Simulation summary

r2SCAN+rVV10 predicts that Sc2RuIr (Fm-3m) has an electronic DOS in a window of about ±0.2 eV centered on the Fermi energy of 0.419 states/eV per atom and an average electron speed at the Fermi level of 8.050 10⁵ m/s.

r2SCAN meta-GGA predicts that RbIn2TiCl6 (R3) (-0.75% biaxial strain in the (0001) plane) has a theoretical band gap of 0.00 eV.

HSE06 hybrid DFT predicts that TaWIr3Co3 (Amm2) (at 10 GPa) has a theoretical band gap of 0.00 eV.

PET-OMat-S (machine-learned potential) gives MgSc2Rh (No. 123) (remark: without LO-TO splitting) a highest optical phonon frequency at Γ of 238 cm⁻¹.

GFN1-xTB (tight binding) predicts that NbWSe5 (No. 11) (biaxially strained by +2.4% in the (100) plane) has a volume of 19.0 Å³ per atom.

DD-r2SCANH gives Ge2N2O (No. 36) (shear strain of +2.25% between the [100] and [010] directions) a theoretical band gap of 5.50 eV.

HSE06 hybrid DFT gives Ca3La3As2PS3 (No. 8) (same cell size and shape as Ca3Y3As2PS3) a theoretical direct gap Eg,dir of 1.337 eV and a directionally averaged hole effective mass (harmonic mean) of 0.515 m₀.

HSE12s predicts that CdZn3S2Se2 (Pmm2) has a polycrystalline transverse sound velocity of 2.379 km/s and an elastic Debye temperature θD of 279.5 K.

r2SCAN meta-GGA predicts that Ti6O (No. 163) (biaxially strained by -2% in the (0001) plane) has an out-of-plane strain normal to (0001) of 1.122 %.

MACE-MPA-0+D3(BJ) (machine-learned potential) predicts that Ca2HfTiO6 (No. 127) has a heat of formation of -3.47 eV per atom.

vdW-DF3-opt2 predicts that ScAl2B6 (No. 191) has a volume of 9.0 Å³ per atom.

PET-OMAD-S (machine-learned potential) predicts that LiRhSe2 (No. 164) has a c44 of 25.59 GPa, a Voigt-Reuss-Hill Poisson ratio ν_VRH of 0.282, a longitudinal acoustic velocity (polycrystalline average) of 3.969 km/s, a polycrystalline transverse sound velocity of 2.186 km/s and an elastic Debye temperature θD of 279.5 K.

DFT (PBEsol) predicts that MgCo2F6 (No. 162) has a heat of formation of -2.22 eV per atom.

HSE06+BSE predicts that W2AlInS8 (No. 8) has a median optical transition energy of 2.796 eV.

PBEsol0 predicts that In7GaTe3Se5 (No. 156) has a theoretical direct gap Eg,dir of 1.180 eV.

DFT (PBEsol) predicts that Fr2AgCl6 (No. 225) (P = 4.5 GPa) has a theoretical band gap of 0.00 eV.